Relaxed structures from a DFT study of an O vacancy near the interface of ZrO2/SiO2 on Si(001)

They can include metastable forms and reference structures, such as a clean host or a free molecule. Learned potentials proposed many of the starting structures, and made any amorphous part.

A periodic cell (H4O129Si122Zr33, charge +1, net moment 1 μB), relaxed in r2SCAN:
288
Lattice="10.8885 0 0 0 10.8885 0 1.0815 -0.3679 38.1182" pbc="T T T"
O 2.892 2.753 0.139
O 8.391 8.186 0.192
Si 4.067 3.883 0.285
Si 9.548 9.328 0.317
Si 2.061 7.077 0.375
Si 4.147 9.424 0.424
Si 1.637 1.758 0.458
Si 7.275 7.037 0.493
Si 7.547 1.836 0.612
Si 9.234 3.599 0.638
Si 2.877 0.078 1.639
Si 0.304 8.168 1.571
Si 8.533 0.06 1.749
Si 5.711 2.824 1.675
Si 3.076 5.492 1.728
Si 5.684 8.231 1.742
Si 8.361 5.429 1.798
Si 0.151 2.794 1.893
Si 4.317 1.411 2.999
Si 9.835 6.821 3.02
Si 1.586 9.556 3.026
Si 1.611 4.192 3.095
Si 4.396 6.834 3.134
Si 7.08 9.602 3.065
Si 9.831 1.327 3.231
Si 6.975 4.149 3.169
Si 5.676 0.056 4.404
Si 2.974 2.767 4.401
Si 2.968 8.213 4.407
Si 8.449 8.193 4.389
Si 0.303 -0.031 4.519
Si 8.39 2.744 4.461
Si 0.261 5.518 4.466
Si 5.691 5.499 4.552
Si 1.651 1.397 5.813
Si 7.026 1.393 5.803
Si 4.299 4.108 5.823
Si 9.777 4.119 5.801
Si 1.617 6.873 5.806
Si 7.103 6.864 5.828
Si 9.779 9.521 5.821
Si 4.333 9.569 5.787
Si 8.404 0.022 7.136
Si 2.994 0.04 7.185
Si 0.255 2.75 7.157
Si 5.678 2.753 7.163
Si 2.954 5.494 7.159
Si 8.434 5.474 7.189
Si 0.249 8.181 7.189
Si 5.706 8.215 7.164
Si 9.758 1.382 8.504
Si 1.604 4.136 8.516
Si 7.041 4.104 8.525
Si 4.336 6.83 8.519
Si 1.612 9.55 8.527
Si 7.07 9.571 8.53
Si 4.356 1.4 8.55
Si 9.787 6.829 8.564
Si 5.732 0.042 9.898
Si 11.095 -0.002 9.86
Si 8.386 2.725 9.881
Si 2.993 2.802 9.864
Si 5.687 5.464 9.891
Si 11.138 5.46 9.912
Si 2.989 8.196 9.886
Si 8.407 8.198 9.905
Si 1.601 1.398 11.105
Si 9.723 4.101 11.225
Si 4.392 9.55 11.229
Si 7.065 1.374 11.318
Si 4.354 4.12 11.303
Si 1.622 6.835 11.25
Si 7.028 6.835 11.251
Si 9.743 9.554 11.3
Si 3.003 0.099 12.433
Si 11.096 2.67 12.467
Si 2.998 5.523 12.639
Si 8.378 5.479 12.604
Si 11.143 8.186 12.612
Si 8.363 -0.025 12.731
Si 5.711 2.74 12.69
Si 5.715 8.191 12.667
Si 1.563 4.051 13.752
Si 1.704 9.618 13.777
Si 4.315 1.321 13.968
Si 9.82 1.338 13.964
Si 9.767 6.828 13.972
Si 7.05 4.136 14.054
Si 4.289 6.921 14.085
Si 7.032 9.495 14.192
Si 2.654 2.517 15.101
Si 10.971 5.193 15.114
Si 0.59 0.19 15.197
Si 8.761 2.988 15.218
Si 3.309 8.773 15.251
Si 5.122 10.406 15.282
Si 5.885 5.766 15.351
Si 8.263 7.855 15.494
O 1.601 1.392 15.662
O 9.878 4.095 15.734
O 7.084 6.773 15.817
H 0.87 5.82 16.2
O 3.089 3.327 16.449
O 8.184 2.219 16.546
O 11.221 10.243 16.596
H 5.393 -0.05 16.685
O 2.507 8.629 16.716
O 5.161 5.386 16.769
O 8.927 8.108 16.992
Si 1.303 9.344 17.554
Si 7.884 2.712 18.049
Si 2.606 3.378 17.987
O 6.485 3.526 18.013
O 10.043 5.915 18.029
O 1.082 3.973 18.111
Si 5.323 4.636 18.175
Si 9.801 7.507 18.223
O 11.24 8.244 18.271
O 2.682 1.897 18.614
O 9.24 3.473 18.56
O 3.833 4.206 18.686
Si 10.519 4.495 18.664
O 1.994 10.24 18.718
O 7.529 1.464 18.992
O 5.925 5.57 19.367
Si 2.078 0.739 19.538
O 9.015 7.729 19.665
O 0.576 1.235 19.937
O 6.671 10.067 20.015
O 10.75 4.742 20.248
Si 7.564 0.526 20.283
O 9.144 0.197 20.53
O 2.947 0.551 20.894
Si 6.372 5.165 20.866
Si 10.415 0.985 21.111
O 7.829 4.539 21.15
Si 9.202 7.973 21.256
Zr 5.976 8.78 21.32
O 5.317 4.102 21.532
O 6.335 6.621 21.606
O 10.387 8.922 21.63
O 7.083 1.203 21.667
Zr 9.74 4.436 21.845
O 3.292 5.696 21.809
O 10.043 2.369 21.946
O 9.335 6.574 22.129
O 4.147 8.185 22.062
O 7.845 8.555 22.065
O 2.854 3.113 22.248
Si 3.935 4.299 22.31
O 1.551 7.602 22.286
O 11.093 0.249 22.399
Si 3.023 7.111 22.52
O 5.352 10.271 22.6
Zr 3.147 0.977 22.808
O 11.318 4.796 23.203
Zr 0.679 9.174 23.201
Zr 7.585 6.585 23.386
O 2.569 9.916 23.379
Zr 6.585 0.835 23.555
O 4.901 1.939 23.615
O 1.607 1.766 23.853
Zr 10.428 1.487 24.027
O 3.904 4.495 23.983
O 8.874 4.822 24
O 6.484 4.984 24.016
O 8.413 1.964 24.072
Zr 1.853 3.788 24.223
O 3.349 7.108 24.188
O 5.898 7.56 24.197
Zr 4.451 9.154 24.197
Zr 10.456 5.966 24.808
O 11.454 7.79 24.793
O 10.547 10.539 24.821
O 8.733 7.383 24.87
O 6.253 10.12 24.918
O 3.746 0.324 25.142
Zr 7.553 3.572 25.144
Zr 5.03 5.911 25.157
O 10.951 3.085 25.32
O 6.57 1.663 25.611
O 1.424 5.438 25.573
Zr 4.521 2.225 25.752
O 2.684 2.998 26.008
O 5.617 4 26.14
O 3.645 8.772 26.084
Zr 2.125 7.305 26.166
O 6.649 6.332 26.595
O 9.795 5.941 26.708
O 8.491 9.653 26.724
Zr 6.731 -0.214 26.825
O 3.866 6.11 26.81
O 1.386 0.762 26.93
Zr 8.369 7.486 26.879
Zr 10.441 10.358 26.9
O 1.247 9.113 26.99
Zr 2.999 10.49 26.974
O 9.838 1.419 27.097
O 8 3.737 27.073
Zr 0.879 2.705 27.208
O 4.656 0.97 27.46
O 6.024 9.041 27.763
Zr 6.56 4.862 28.057
O 10.014 7.913 28.116
O 1.823 6.818 28.195
O 7.2 1.105 28.327
O 2.192 3.734 28.431
O 10.363 3.885 28.354
Zr 8.872 2.418 28.564
O 4.859 3.838 28.699
Zr 3.302 5.362 28.672
O 8.076 6.165 28.725
Zr 10.013 5.849 28.932
O 2.716 9.8 28.947
O 10.544 10.319 29.01
Zr 0.838 8.524 29.12
Zr 5.529 1.883 29.377
O 11.638 1.85 29.516
O 7.258 3.389 29.538
Zr 5.818 8.7 29.692
O 5.456 6.332 29.81
O 5.337 -0.198 30.035
O 3.583 1.594 29.975
O 11.031 7.004 30.304
O 7.672 8.853 30.308
Zr 2.16 2.969 30.402
O 9.149 1.842 30.493
O 2.591 5.124 30.483
Zr 3.369 10.476 30.676
Zr 10.773 0.446 30.76
O 9.474 4.652 30.948
O 4.16 8.597 30.901
O 0.962 9.434 31.03
O 5.761 2.484 31.415
Si 5.776 6.079 31.446
Zr 7.853 3.2 31.587
O 1.833 0.947 31.821
O 6.809 4.942 31.804
O 0.923 3.697 31.933
Si 7.727 8.507 31.901
O 6.333 7.567 32.035
O 3.431 3.448 32.177
Si 10.461 4.553 32.213
O 4.419 6.054 32.347
O 9.07 7.796 32.319
O 9.7 -0.084 32.395
Zr 11.079 7.992 32.362
O 2.225 7.335 32.537
Zr 2.38 5.255 32.605
Si 4.738 2.66 32.684
O 7.305 9.826 32.74
O 7.729 1.644 32.815
O 11.117 5.89 32.826
O 3.11 9.902 32.853
Zr 3.986 8.034 33.012
O 4.155 1.185 33.062
Si 8.295 0.179 33.174
Si 2.664 0.533 33.2
O 9.646 3.666 33.335
O 5.379 3.368 33.998
O 11.177 8.932 34.104
O 1.891 0.756 34.556
O 2.558 5.242 34.558
O 8.298 0.129 34.797
O 3.728 7.53 34.905
Si 10.015 3.467 34.982
O 11.526 2.864 35.247
O 3.48 2.546 35.511
O 8.774 2.6 35.508
Si 5.103 2.845 35.542
O 9.505 7.544 35.516
O 9.903 4.953 35.593
Si 2.645 6.491 35.59
Si 10.942 8.307 35.575
O 6.205 1.629 35.675
Si 1.963 1.95 35.67
Si 8.747 6.128 35.691
Si 7.812 1.312 35.793
O 1.219 7.215 35.785
O 5.438 3.846 36.786
O 10.974 9.326 36.854
O 1.884 1.278 37.134
O 2.959 5.914 37.068
O 7.968 6.059 37.125
O 8.144 0.838 37.285
H 5.872 9.637 37.332
H 10.824 3.611 37.424
O 4.143 7.925 38.046

A periodic cell (H4O129Si122Zr33), relaxed in r2SCAN:
288
Lattice="10.8885 0 0 0 10.8885 0 1.0815 -0.3679 38.1182" pbc="T T T"
O 2.886 2.756 0.149
O 8.37 8.196 0.219
Si 4.064 3.885 0.275
Si 9.534 9.32 0.298
Si 1.628 1.76 0.444
Si 7.258 7.014 0.384
Si 2.049 7.075 0.375
Si 4.143 9.418 0.421
Si 7.548 1.841 0.606
Si 9.228 3.609 0.623
Si 2.869 0.078 1.628
Si 0.289 8.166 1.565
Si 8.531 0.059 1.739
Si 5.707 2.826 1.669
Si 3.073 5.492 1.724
Si 5.695 8.209 1.706
Si 8.336 5.441 1.76
Si 0.14 2.796 1.879
Si 4.31 1.411 2.989
Si 9.815 6.814 3.001
Si 1.576 9.556 3.016
Si 7.068 9.595 3.041
Si 1.604 4.191 3.084
Si 4.396 6.843 3.119
Si 9.822 1.331 3.222
Si 6.974 4.159 3.152
Si 5.671 0.052 4.389
Si 2.967 2.768 4.392
Si 2.962 8.214 4.396
Si 8.439 8.194 4.373
Si 0.295 -0.028 4.51
Si 8.382 2.749 4.45
Si 0.249 5.52 4.452
Si 5.685 5.502 4.539
Si 1.644 1.398 5.805
Si 7.018 1.393 5.791
Si 4.293 4.111 5.814
Si 9.771 4.121 5.792
Si 1.609 6.873 5.794
Si 7.096 6.866 5.817
Si 9.769 9.521 5.809
Si 4.327 9.571 5.777
Si 8.396 0.024 7.128
Si 2.988 0.041 7.178
Si 0.248 2.752 7.15
Si 5.673 2.755 7.155
Si 2.947 5.496 7.151
Si 8.427 5.477 7.181
Si 0.242 8.183 7.179
Si 5.699 8.217 7.156
Si 4.35 1.403 8.545
Si 9.751 1.383 8.498
Si 1.597 4.138 8.512
Si 7.035 4.106 8.519
Si 4.33 6.833 8.513
Si 1.605 9.552 8.521
Si 7.063 9.573 8.525
Si 9.78 6.832 8.559
Si 5.726 0.045 9.895
Si 11.089 0 9.855
Si 8.38 2.728 9.877
Si 2.987 2.804 9.861
Si 5.681 5.466 9.887
Si 11.131 5.463 9.909
Si 2.983 8.199 9.883
Si 8.401 8.2 9.902
Si 1.594 1.401 11.103
Si 9.717 4.103 11.225
Si 1.617 6.838 11.249
Si 4.385 9.553 11.228
Si 7.058 1.378 11.316
Si 4.348 4.123 11.301
Si 7.022 6.836 11.251
Si 9.738 9.557 11.297
Si 2.996 0.103 12.435
Si 11.092 2.674 12.469
Si 2.993 5.527 12.64
Si 8.37 5.479 12.608
Si 11.138 8.189 12.612
Si 8.358 -0.021 12.73
Si 5.706 2.744 12.691
Si 5.709 8.194 12.667
Si 1.559 4.054 13.756
Si 1.698 9.622 13.781
Si 4.308 1.326 13.97
Si 9.814 1.342 13.966
Si 9.762 6.83 13.972
Si 7.043 4.136 14.064
Si 4.283 6.925 14.089
Si 7.029 9.498 14.193
Si 2.65 2.523 15.11
Si 10.965 5.197 15.116
Si 0.584 0.195 15.201
Si 8.756 2.987 15.227
Si 3.303 8.78 15.257
Si 5.118 10.411 15.281
Si 5.878 5.772 15.36
Si 8.263 7.859 15.499
O 1.595 1.397 15.665
O 9.872 4.099 15.735
O 7.082 6.778 15.819
H 0.861 5.823 16.205
O 3.083 3.328 16.461
O 8.194 2.215 16.561
O 11.217 10.252 16.603
H 5.389 -0.046 16.684
O 2.505 8.645 16.724
O 5.157 5.404 16.782
O 8.928 8.108 16.997
Si 1.3 9.359 17.565
Si 2.609 3.384 18.003
O 6.494 3.542 17.997
O 10.048 5.924 18.047
Si 7.888 2.722 18.062
O 1.087 3.984 18.129
Si 5.331 4.647 18.186
Si 9.8 7.516 18.235
O 11.238 8.256 18.277
O 2.685 1.905 18.634
O 9.246 3.481 18.567
O 3.841 4.212 18.694
Si 10.522 4.505 18.689
O 1.988 10.256 18.729
O 7.515 1.487 19.014
O 5.94 5.572 19.379
Si 2.079 0.749 19.564
O 9.01 7.747 19.672
O 0.578 1.25 19.959
O 6.673 10.081 20.031
Si 7.56 0.544 20.306
O 10.751 4.751 20.27
O 9.143 0.227 20.54
O 2.949 0.554 20.915
Si 6.387 5.176 20.885
Si 10.415 1.007 21.135
O 7.841 4.54 21.16
Si 9.199 7.991 21.267
Zr 5.979 8.791 21.34
O 5.317 4.119 21.538
O 6.354 6.637 21.613
O 10.39 8.937 21.629
O 7.079 1.214 21.691
O 3.288 5.71 21.803
Zr 9.75 4.461 21.883
O 10.052 2.393 21.967
O 9.327 6.593 22.135
O 4.146 8.193 22.057
O 7.852 8.581 22.083
O 2.859 3.12 22.253
Si 3.931 4.314 22.31
O 1.549 7.615 22.283
O 11.083 0.26 22.418
Si 3.019 7.123 22.52
O 5.361 10.273 22.622
Zr 3.145 0.99 22.839
O 11.323 4.827 23.237
Zr 0.672 9.177 23.216
Zr 7.596 6.612 23.419
O 2.56 9.917 23.383
Zr 6.59 0.838 23.585
O 4.908 1.946 23.639
O 1.604 1.788 23.86
O 3.897 4.52 23.977
O 8.879 4.846 24.025
O 6.491 4.994 23.996
Zr 10.43 1.498 24.057
O 8.415 1.976 24.08
Zr 1.854 3.807 24.247
O 3.346 7.125 24.189
O 5.896 7.574 24.2
Zr 4.443 9.162 24.209
O 11.46 7.781 24.803
O 10.571 10.548 24.827
Zr 10.437 5.975 24.887
O 8.723 7.41 24.912
O 6.232 10.123 24.95
O 3.721 0.328 25.129
Zr 7.548 3.582 25.154
Zr 5.04 5.907 25.152
O 10.957 3.106 25.337
O 6.585 1.653 25.629
O 1.419 5.442 25.627
Zr 4.532 2.206 25.779
O 2.701 2.999 26.013
O 5.618 3.985 26.109
O 3.685 8.777 26.115
Zr 2.148 7.307 26.177
O 6.675 6.274 26.561
O 8.518 9.708 26.678
O 9.745 5.951 26.76
O 3.883 6.092 26.799
Zr 6.731 -0.237 26.858
O 1.391 0.78 26.93
Zr 8.297 7.553 26.93
Zr 10.453 10.378 26.914
O 1.249 9.113 26.982
Zr 2.981 10.489 26.98
O 9.853 1.439 27.096
O 8.003 3.725 27.081
Zr 0.889 2.728 27.235
O 4.678 0.901 27.45
O 6.277 8.87 27.765
Zr 6.563 4.843 28.061
O 9.982 7.934 28.128
O 1.902 6.863 28.21
O 7.223 1.094 28.327
O 2.211 3.752 28.439
O 10.361 3.898 28.366
Zr 8.892 2.415 28.587
O 4.873 3.778 28.658
Zr 3.343 5.389 28.698
O 8.006 6.21 28.769
O 2.708 9.8 28.947
Zr 9.952 5.85 28.96
O 10.555 10.332 29.012
Zr 0.829 8.511 29.124
Zr 5.554 1.878 29.384
O 11.643 1.854 29.503
O 7.278 3.377 29.543
Zr 5.897 8.678 29.724
O 5.37 6.257 29.762
O 5.356 -0.241 29.954
O 3.605 1.572 29.973
O 11.055 6.965 30.27
O 7.743 8.97 30.309
Zr 2.178 2.961 30.392
O 9.167 1.838 30.514
O 2.63 5.113 30.494
Zr 3.393 10.447 30.668
Zr 10.783 0.438 30.774
O 9.471 4.655 30.942
O 4.205 8.595 30.912
O 0.961 9.414 31.026
O 5.772 2.443 31.409
Si 5.76 6.043 31.4
Zr 7.873 3.184 31.632
O 6.772 4.889 31.737
O 1.836 0.93 31.805
O 6.393 7.542 31.839
O 0.93 3.687 31.906
Si 7.784 8.495 31.871
O 3.443 3.427 32.171
Si 10.464 4.54 32.208
O 9.12 7.758 32.238
O 9.702 -0.111 32.396
O 4.448 6.064 32.358
Zr 11.104 7.978 32.391
O 2.244 7.314 32.526
Zr 2.388 5.233 32.613
Si 4.746 2.63 32.675
O 7.713 1.587 32.805
O 11.145 5.868 32.813
O 7.328 9.754 32.781
O 3.095 9.881 32.845
O 4.159 1.152 33.037
Zr 3.984 8.019 33.037
Si 8.298 0.136 33.191
Si 2.66 0.516 33.19
O 9.649 3.622 33.299
O 5.388 3.34 33.982
O 11.178 8.898 34.115
O 1.89 0.759 34.542
O 2.578 5.237 34.559
O 8.296 0.104 34.811
O 3.696 7.54 34.919
Si 10.002 3.511 34.988
O 11.529 2.877 35.232
Si 8.509 6.116 35.435
O 3.486 2.537 35.495
O 8.797 2.57 35.489
Si 5.111 2.839 35.532
O 9.455 7.524 35.511
O 9.865 4.978 35.566
Si 2.621 6.484 35.599
Si 10.874 8.244 35.582
O 6.213 1.624 35.673
Si 1.955 1.964 35.652
Si 7.824 1.308 35.789
O 1.196 7.188 35.79
O 5.428 3.837 36.781
O 10.967 9.302 36.844
O 1.884 1.287 37.119
O 2.953 5.905 37.074
O 7.928 6.058 37.062
O 8.137 0.837 37.288
H 5.852 9.638 37.325
H 10.812 3.624 37.407
O 4.124 7.929 38.053

A periodic cell (H4O129Si122Zr33, charge +2), relaxed in r2SCAN:
288
Lattice="10.8885 0 0 0 10.8885 0 1.0815 -0.3679 38.1182" pbc="T T T"
O 2.952 2.639 0.194
Si 4.113 3.781 0.322
Si 9.591 9.109 0.274
Si 2.098 6.962 0.35
Si 4.19 9.324 0.445
Si 1.708 1.628 0.495
Si 7.172 6.8 0.644
Si 7.551 1.661 0.67
Si 9.244 3.397 0.766
Si 0.339 8.018 1.577
Si 5.728 2.683 1.723
Si 3.08 5.369 1.731
Si 8.508 10.703 1.738
Si 2.913 10.838 1.68
Si 5.704 8.162 1.819
Si 8.356 5.236 1.894
Si 0.198 2.614 1.954
Si 4.33 1.287 3.043
Si 9.834 6.7 3.041
Si 1.602 9.423 3.043
Si 1.629 4.064 3.121
Si 9.847 1.112 3.222
Si 4.407 6.692 3.151
Si 7.102 9.47 3.163
Si 6.967 3.972 3.25
Si 2.985 2.646 4.433
Si 2.981 8.079 4.421
Si 8.469 8.051 4.447
Si 8.416 2.558 4.474
Si 0.268 5.386 4.48
Si 5.677 10.829 4.455
Si 5.692 5.366 4.589
Si 0.318 10.702 4.552
Si 1.655 1.272 5.829
Si 7.041 1.26 5.844
Si 9.786 3.974 5.803
Si 1.623 6.745 5.819
Si 4.334 9.44 5.812
Si 4.3 3.983 5.858
Si 7.104 6.728 5.861
Si 9.796 9.387 5.864
Si 0.264 2.627 7.173
Si 5.69 2.635 7.185
Si 8.444 5.334 7.199
Si 2.955 5.373 7.181
Si 0.266 8.05 7.215
Si 5.711 8.093 7.186
Si 2.998 10.808 7.201
Si 8.417 10.781 7.168
Si 9.764 1.268 8.521
Si 1.605 4.018 8.533
Si 7.046 3.986 8.543
Si 4.337 6.715 8.535
Si 1.617 9.435 8.543
Si 4.36 1.284 8.561
Si 9.791 6.7 8.574
Si 7.074 9.451 8.55
Si 5.738 -0.065 9.906
Si 8.39 2.613 9.893
Si 3 2.69 9.873
Si 11.141 5.345 9.926
Si 5.692 5.354 9.9
Si 2.994 8.089 9.897
Si 8.415 8.08 9.912
Si 11.102 10.774 9.87
Si 1.604 1.291 11.111
Si 9.72 3.995 11.232
Si 4.392 9.452 11.231
Si 7.066 1.27 11.325
Si 4.358 4.014 11.308
Si 1.622 6.733 11.252
Si 7.028 6.731 11.255
Si 9.746 9.446 11.303
Si 3.009 0.001 12.44
Si 11.095 2.566 12.462
Si 3.003 5.428 12.633
Si 8.378 5.382 12.605
Si 11.149 8.087 12.615
Si 5.717 2.642 12.694
Si 5.716 8.101 12.656
Si 8.366 10.763 12.73
Si 1.559 3.959 13.729
Si 1.702 9.527 13.78
Si 4.318 1.229 13.971
Si 9.815 1.246 13.96
Si 9.764 6.737 13.967
Si 7.044 4.051 14.053
Si 4.282 6.846 14.066
Si 7.026 9.404 14.181
Si 2.65 2.437 15.082
Si 10.978 5.107 15.098
Si 0.588 0.11 15.191
Si 8.763 2.909 15.203
Si 5.873 5.699 15.327
Si 3.309 8.693 15.255
Si 5.125 10.318 15.283
Si 8.256 7.774 15.476
O 1.601 1.311 15.646
O 9.89 4.005 15.718
O 7.087 6.684 15.809
H 0.893 5.733 16.173
O 3.07 3.279 16.412
O 8.179 2.154 16.533
O 11.22 10.168 16.59
H 5.409 -0.145 16.684
O 5.092 5.36 16.723
O 2.515 8.565 16.724
O 8.921 8.07 16.961
Si 1.301 9.276 17.552
Si 2.585 3.326 17.949
O 6.488 3.556 17.932
Si 7.856 2.699 18.012
O 10.016 5.862 17.954
O 1.062 3.921 18.082
Si 5.284 4.615 18.127
Si 9.791 7.452 18.186
O 11.238 8.17 18.254
O 9.218 3.433 18.548
O 2.66 1.837 18.552
Si 10.499 4.459 18.618
O 3.812 4.148 18.654
O 1.97 10.182 18.722
O 7.436 1.482 18.962
O 5.86 5.57 19.312
Si 2.043 0.707 19.5
O 9.005 7.668 19.625
O 11.43 1.223 19.876
O 6.617 10.075 19.961
Si 7.517 0.525 20.232
O 10.719 4.755 20.195
O 9.101 0.197 20.438
Si 6.29 5.197 20.817
O 2.904 0.563 20.865
Si 10.36 0.993 21.034
O 7.76 4.614 21.124
Si 9.189 7.973 21.205
Zr 5.919 8.814 21.28
O 5.267 4.122 21.506
O 7.07 1.207 21.624
O 6.231 6.652 21.552
O 10.357 8.952 21.554
Zr 9.675 4.433 21.765
O 3.256 5.725 21.804
O 9.967 2.378 21.857
O 4.08 8.234 22.011
O 7.809 8.538 21.98
O 9.349 6.597 22.121
O 2.8 3.155 22.22
O 11.027 0.282 22.343
Si 3.896 4.326 22.301
O 1.491 7.613 22.278
Si 2.977 7.149 22.488
O 5.31 10.314 22.548
Zr 3.107 1.022 22.767
O 11.246 4.778 23.107
Zr 11.529 9.241 23.134
Zr 7.519 6.598 23.291
O 2.53 9.962 23.343
Zr 6.536 0.894 23.504
O 4.854 1.997 23.544
O 1.552 1.79 23.802
O 8.812 4.863 23.931
Zr 10.368 1.526 23.964
O 8.363 2.02 24.031
O 3.864 4.51 23.98
O 6.416 5.034 24.009
O 5.851 7.605 24.135
Zr 4.414 9.204 24.149
Zr 1.786 3.82 24.168
O 3.31 7.156 24.152
Zr 10.425 6.071 24.597
O 8.663 7.451 24.742
O 11.386 7.91 24.742
O 10.492 10.592 24.781
O 6.209 10.191 24.863
O 3.719 0.402 25.108
Zr 7.513 3.639 25.112
Zr 4.978 5.987 25.144
O 10.897 3.096 25.276
O 1.363 5.525 25.404
O 6.502 1.76 25.55
Zr 4.46 2.343 25.679
O 2.603 3.067 25.967
O 3.595 8.829 26.017
Zr 2.042 7.378 26.086
O 5.561 4.101 26.164
O 9.816 6.044 26.525
O 6.566 6.486 26.596
Zr 8.355 7.565 26.743
O 8.39 9.729 26.661
Zr 6.668 -0.089 26.764
O 3.754 6.21 26.777
Zr 10.382 10.35 26.848
O 1.35 0.787 26.917
Zr 3.007 10.557 26.932
O 7.964 3.856 27.025
O 1.268 9.187 26.954
O 9.787 1.439 27.091
Zr 0.817 2.703 27.154
O 4.577 1.149 27.422
O 5.819 9.277 27.73
O 10.028 8.119 27.878
Zr 6.556 5.018 28.061
O 1.544 6.748 28.067
O 7.118 1.233 28.267
O 10.332 3.974 28.31
O 2.144 3.708 28.391
Zr 8.809 2.503 28.501
Zr 3.167 5.345 28.559
Zr 10.182 5.998 28.634
O 8.208 6.248 28.583
O 4.816 4.053 28.739
O 2.734 9.837 28.915
O 10.528 10.383 28.966
Zr 0.835 8.661 29.059
Zr 5.459 1.99 29.345
O 11.562 1.951 29.522
O 7.21 3.51 29.488
Zr 5.781 8.848 29.649
O 5.639 6.573 29.828
O 3.508 1.712 29.947
O 5.279 -0.034 30.026
O 10.922 7.174 30.201
O 7.601 9.024 30.346
O 9.041 1.848 30.395
Zr 2.077 3.056 30.432
O 2.447 5.218 30.397
Zr 3.315 -0.295 30.653
Zr 10.714 0.537 30.706
O 4.183 8.743 30.911
O 0.986 9.55 30.973
O 9.426 4.543 31.283
O 5.741 2.525 31.408
Zr 7.796 3.306 31.509
Si 5.827 6.257 31.46
O 1.79 1.064 31.803
O 6.765 5.045 31.821
Si 7.693 8.701 31.943
O 3.478 3.617 32.096
O 0.954 3.771 32.069
O 6.345 7.715 32.172
O 4.405 6.216 32.259
O 9.058 7.995 32.315
Zr 11.057 8.083 32.264
O 9.743 0.048 32.388
Si 10.494 4.595 32.465
Zr 2.403 5.403 32.529
O 2.232 7.483 32.497
Si 4.724 2.78 32.666
O 11.153 6.039 32.778
O 3.088 10.033 32.843
O 7.331 10.044 32.783
O 7.865 1.869 32.876
Zr 3.992 8.174 32.993
O 4.089 1.336 33.066
Si 8.371 0.369 33.19
Si 2.615 0.658 33.185
O 9.89 3.933 33.809
O 5.365 3.449 34.01
O 11.191 9.046 34.041
O 2.56 5.313 34.492
O 1.85 0.876 34.55
O 8.492 0.324 34.807
O 3.765 7.592 34.889
Si 10.206 3.629 35.378
O 9.566 7.54 35.432
Si 5.183 2.879 35.548
Si 2.683 6.539 35.537
Si 10.997 8.39 35.473
O 6.356 1.735 35.646
O 3.585 2.502 35.595
O 11.695 2.975 35.568
Si 2.066 1.943 35.767
O 8.93 2.744 35.83
O 1.269 7.308 35.751
Si 7.953 1.431 35.855
O 10.157 5.076 36.147
Si 9.338 6.399 36.519
O 5.477 3.827 36.85
O 10.923 9.279 36.857
O 2.954 5.9 37.006
O 2.006 1.119 37.159
O 7.895 6.022 37.169
O 8.155 0.774 37.307
H 5.934 9.528 37.361
H 10.884 3.385 37.582
O 9.694 7.277 38.023
O 4.205 7.808 38.084
